{"compound": "Mg1 O6 Sc2 Sn1", "space_group": "No. 146", "method": "DD-r²SCANH", "calculated smallest direct gap [eV]": 6.754}